formula; case; functional; remark; result
antipolar orthorhombic Pbca ZrO2 with an ytterbium cation fraction of 18.8% and a compensating oxygen-vacancy concentration of 4.69% of O sites; unstressed, disorder represented by a single Zr26Yb6O61 quasirandom cell; HSE06 on r2SCAN+rVV10 geometries; "not checked against measurements; a more distorted form of the stress-free antipolar phase is lower; 4f levels left out"; calculated energy gap (counting any defect levels) 5.2 eV
ZrO2 (Pca2₁) doped with Ge at 6.25% of the cation sublattice; (111)-oriented film at -1% biaxial strain, single Zr30Ge2O64 special quasirandom structure; r2SCAN+rVV10; -; "cell volume per cation 33.43 Å³; average polar distortion amplitude per anion, measured from the fluorite positions 0.244 angstrom; σ_in-plane, mean (+ tensile, − compressive) -4.1 GPa"
bond scission in a free Co(CO)(NO)(OH2) molecule to form Co(CO)(NO) and H2O; -; B2GP-PLYP-D3(BJ)//ωB97X-D3(BJ); not checked against measurements; 0 K bond dissociation energy 0.46 eV
aqueous conversion of [Ru(C2O4)(H2O)4] (octahedral, singlet, ligand bound by 2 carboxyl O) to [Ru(C2O4)(H2O)5] (octahedral, singlet, ligand bound by 1 carboxyl O); "balanced by liquid water; ligand, in any protonation state: oxalate"; PBE0-D3(BJ)/SMD//B3LYP-D4 with no outer waters; not checked against measurements; standard Gibbs free energy change at 25 °C 32.2 kJ/mol
missing germanium atom near the interface of pseudomorphic Si0.5Ge0.5 on Si(001); 0.7 Å into the Si0.5Ge0.5 from interface 1, at a site bonded to 1 Ge + 3 Si, Fermi level at the VBM of Si0.5Ge0.5, against Ge; HISS; "one site in one model; a nearby site is lower; a lower state of another sort isn't counted; includes a wider rearrangement of the stack; not checked against measurements"; "formation energy (q = 0) 3.90 eV; formation energy (q = -1) 4.41 eV"
surface-fluorinated monoclinic HfO2(-111) (F areal density 18.3 nm⁻²); one impact of a neutral 25 eV Ar atom, incident along the normal, on a line that passes 1.14 Å from F 1.0 Å above the top and 1.30 Å from Hf 0.5 Å below the top, slab at 0 K, at the moment of the greatest force on the projectile; r2SCAN molecular dynamics; one trajectory, not a mean; "total force on the impinging particle 17.4 eV/Å; projectile distance to the closest fluorine atom 1.73 angstrom; depth of the impinging particle referenced to the topmost atom of the host (positive downwards) -1.93 angstrom; E_kin,proj 17.17 eV"
elementary step AlClI* → AlI* + Cl* at the Al/Rh-terminated (110) surface of RhAl; -; optB88-vdW//rev-vdW-DF2; "the same calculation in rev-vdW-DF2 missed its lab check; a pose with a barely broken bond is lower; a lower path, on which other bonds change too, may exist"; activation energy from the adsorbed reactant 0.56 eV
perovskite SrTiO3 supercell of 4 formula units with 2 Ti replaced by Sc and 1 O removed; energetically most favorable arrangement found, stress-free monoclinic cell (Cm); PBEsol; not checked against measurements; calculated energy gap 3.0 eV